Simulation summary

SrSc<sub>4</sub>Ni<sub>5</sub> (#123); r2SCAN; avg. Bader charge (Sr) 1.14 e; avg. Bader charge (Sc) 1.47 e; avg. Bader charge (Ni) -1.41 e
Sr<sub>2</sub>(AsO<sub>4</sub>)Br (#57); r2SCAN; avg. Bader charge (Sr) 1.66 e; avg. Bader charge (As) 2.78 e; avg. Bader charge (O) -1.33 e; avg. Bader charge (Br) -0.80 e
CsDyMnCl6 (P312); r²SCAN+U+rVV10; avg. Bader charge (Cs) 0.90 e; avg. Bader charge (Dy) 2.13 e; avg. Bader charge (Mn) 1.46 e; avg. Bader charge (Cl) -0.75 e
Ba<sub>3</sub>Ag<sub>4</sub>Ga<sub>2</sub> (#12); r2SCAN; avg. Bader charge (Ba) 1.25 e; avg. Bader charge (Ag) -0.69 e; avg. Bader charge (Ga) -0.50 e
Nb<sub>6</sub>FeRh (#139); r2SCAN; avg. Bader charge (Nb) 0.33 e; avg. Bader charge (Fe) -0.53 e; avg. Bader charge (Rh) -1.47 e
C<sub>8</sub>H<sub>6</sub>AgNO<sub>2</sub> (#14); r²SCAN+rVV10; avg. Bader charge (Ag) 0.61 e; avg. Bader charge (C) 0.32 e; avg. Bader charge (O) -1.24 e; avg. Bader charge (N) -1.30 e; avg. Bader charge (H) 0.10 e
BaAgZrF7 (Pnma); r2SCAN; avg. Bader charge (Ag) 0.82 e; avg. Bader charge (Ba) 1.77 e; avg. Bader charge (Zr) 2.86 e; avg. Bader charge (F) -0.78 e
RbCdF3 (R-3c); r2SCAN; avg. Bader charge (Rb) 0.91 e; avg. Bader charge (Cd) 1.49 e; avg. Bader charge (F) -0.80 e
HfTiO4 (Cmmm); r2SCAN; avg. Bader charge (Hf) 2.73 e; avg. Bader charge (Ti) 2.40 e; avg. Bader charge (O) -1.28 e
Mg<sub>3</sub>In<sub>2</sub>S<sub>6</sub> (#146); r²SCAN+rVV10; avg. Bader charge (Mg) 1.67 e; avg. Bader charge (In) 1.36 e; avg. Bader charge (S) -1.29 e
MgIn<sub>6</sub>Ga<sub>8</sub> (#148); r2SCAN; avg. Bader charge (Mg) 1.53 e; avg. Bader charge (In) 0.11 e; avg. Bader charge (Ga) -0.27 e
ferruccite (NaBF<sub>4</sub>); r2SCAN; avg. Bader charge (Na) 0.92 e; avg. Bader charge (B) 2.52 e; avg. Bader charge (F) -0.86 e